CsSrPuCl6 [P-31c] was studied in r2SCAN+rVV10, where its magnetisation equals 0.17 T.
CsPuSn2Br8 [P-1] was studied in r2SCAN+rVV10, where its magnetisation equals 0.13 T.
Within r2SCAN+rVV10, BaAgCu2Cl6 [P-1] is found to have a magnetisation of 0.048 T and a spin polarisation at Fermi level of -100 %.
VMoSe2S2 [P-6m2] was studied in r2SCAN+rVV10, where its magnetisation equals 0.10 T and its spin polarisation at Fermi level equals -9 %.
Mn3Co4Ga [I4/mmm] was studied in r2SCAN meta-GGA, where its magnetisation equals 1.55 T and its spin polarisation at Fermi level equals 72 %.
Y6Ga2S [P21/c] was studied in r2SCAN meta-GGA, where its magnetisation equals 0.14 T and its spin polarisation at Fermi level equals 28 %.
SrNiUSe3 [Cmcm] was studied in r2SCAN meta-GGA, where its magnetisation equals 0.16 T.
Within r2SCAN+rVV10, V5Te8 [C2/m] is found to have a magnetisation of 0.33 T and a spin polarisation at Fermi level of 80 %.
Ti4Ni3Pd2 [C2/m] was studied in r2SCAN meta-GGA, where its magnetisation equals 0.23 T and its spin polarisation at Fermi level equals 52 %.
Within r2SCAN meta-GGA, PdU2S4 [Fdd2] is found to have a magnetisation of 0.31 T.
Within r2SCAN meta-GGA, Ti6FeSb2 [P-62m] is found to have a magnetisation of 0.057 T and a spin polarisation at Fermi level of -11 %.
Rb2CdCrCl6 [I4/mmm] was studied in r2SCAN+U+rVV10, where its magnetisation equals 0.18 T.
Within r2SCAN meta-GGA, KLi4Cu3Cl12 [Im-3] is found to have a magnetisation of 0.058 T and a spin polarisation at Fermi level of 100 %.
Within r2SCAN+U, MgNi2O4 [Cm] is found to have a magnetisation of 0.11 T and a spin polarisation at Fermi level of 100 %.
Fe2Pd4Au3 [C2/m] was studied in r2SCAN meta-GGA, where its magnetisation equals 0.63 T and its spin polarisation at Fermi level equals -55 %.
BiMg2ZrO6 [R3] was studied in r2SCAN meta-GGA, where its magnetisation equals 0.097 T.
Na2CePaSe4 [P2/m] was studied in r2SCAN+rVV10, where its magnetisation equals 0.16 T and its spin polarisation at Fermi level equals 96 %.
Within r2SCAN+U, PuV3O9 [C2/c] is found to have a magnetisation of 0.23 T.
Ca2FePt4Ge3 [P-4m2] was studied in r2SCAN meta-GGA, where its magnetisation equals 0.18 T and its spin polarisation at Fermi level equals -8 %.
Within r2SCAN meta-GGA, Am3TaO6 [P21/c] is found to have a magnetisation of 1.60 T.
Within r2SCAN meta-GGA, Mn2Fe3 [C2/c] is found to have a magnetisation of 2.78 T and a spin polarisation at Fermi level of -47 %.
Within r2SCAN+U, K3Sr2WO6 [P-1] is found to have a magnetisation of 0.060 T.
Na9GdSi4S12 [C2] was studied in r2SCAN meta-GGA, where its magnetisation equals 0.15 T.
Within r2SCAN meta-GGA, Ni2MnGe [Cmcm] is found to have a magnetisation of 1.00 T and a spin polarisation at Fermi level of 30 %.
Within r2SCAN+rVV10, K4Pu3SbTe8 [R-3m] is found to have a magnetisation of 0.30 T.
Within r2SCAN+rVV10, NaPbNpBr6 [P-31c] is found to have a magnetisation of 0.15 T.
Within r2SCAN meta-GGA, Bi2CdNpO8 [Cmmm] is found to have a magnetisation of 0.073 T and a spin polarisation at Fermi level of 24 %.
Tl3CuZn2F9 [C2/m] was studied in r2SCAN meta-GGA, where its magnetisation equals 0.055 T.
Within r2SCAN+U, Ni6OF11 [Amm2] is found to have a magnetisation of 0.29 T.
Cs2NaPuAt6 [Fm-3m] was studied in r2SCAN+rVV10, where its magnetisation equals 0.12 T and its spin polarisation at Fermi level equals 100 %.
Within r2SCAN+rVV10, C20H22CuO4 [P-1] is found to have a magnetisation of 0.028 T.
Ba3EuBr4F4 [P4mm] was studied in r2SCAN+rVV10, where its magnetisation equals 0.28 T.